Computed values

## C49 zirconium disilicide, neutral B interstitial, Si-rich limit, 30-atom supercell
DFT-LDA results
remark: doubtful: it includes the strain energy of another functional's geometry
E_f: 2.35 eV

## niobium diselenide (NbSe₂) in P6₃/mmc, neutral vacancy on the Se sublattice, Nb-rich limit, 24-atom supercell
revTPSS results
remark: doubtful: it includes the strain energy of another functional's geometry
E_f: 1.09 eV